Computed values

Compound	Space group	Functional	Result
Y2ZrPd5Al2	P4/mbm	DFT-r2SCAN	Drude plasma energy ħΩ_p 3.76 eV; Fermi-surface rms average of vF 4.02 ×10⁵ m/s; product of resistivity and mean free path 15.4 ×10⁻¹⁶ Ω m²; lowest plasma frequency ωp 2.90 eV; largest principal plasma frequency 5.07 eV; resistivity × MFP along the best axis 9.38 ×10⁻¹⁶ Ω m²
tetragonal In₃Sc₄Zr	I4/mmm	DFT-r2SCAN	Drude plasma energy ħΩ_p 2.67 eV; Fermi-surface rms average of vF 2.65 ×10⁵ m/s; product of resistivity and mean free path 20.1 ×10⁻¹⁶ Ω m²; lowest plasma frequency ωp 1.74 eV; largest principal plasma frequency 3.03 eV; resistivity × MFP along the best axis 16.2 ×10⁻¹⁶ Ω m²
orthorhombic Co₆Ga₆Mg	Immm	DFT-r2SCAN	Drude plasma energy ħΩ_p 4.28 eV; Fermi-surface rms average of vF 4.64 ×10⁵ m/s; product of resistivity and mean free path 14.4 ×10⁻¹⁶ Ω m²; lowest plasma frequency ωp 3.53 eV; largest principal plasma frequency 5.21 eV; resistivity × MFP along the best axis 9.68 ×10⁻¹⁶ Ω m²
cubic CaLaMgSn	F4̄3m	DFT-r2SCAN	Drude plasma energy ħΩ_p 3.72 eV; Fermi-surface rms average of vF 4.38 ×10⁵ m/s; product of resistivity and mean free path 16.5 ×10⁻¹⁶ Ω m²